| Formula | Symmetry | Theory | Remark | Mean altermagnetic splitting in HSE06 [eV] |
|---|---|---|---|---|
| FeCl3 | R-3c | a study of an altermagnet's splitting in HSE06 (with r2SCAN+U+rVV10's k-mesh correction) | from a coarse k-mesh | 0.032 |
| MnCuKF6 | I-4m2, No. 119 | a test of r2SCAN's magnetic order (no splitting calculated) | - | 0.000 |
| FeO2H2F | Cc, No. 9 | a study of an altermagnet's splitting in HSE06 (with r2SCAN's k-mesh correction) | - | 0.055 |
| MnSe2O5 | Pbcn, No. 60 | a study of an altermagnet's splitting in HSE06 (with r2SCAN+U's k-mesh correction) | from a coarse k-mesh | 0.052 |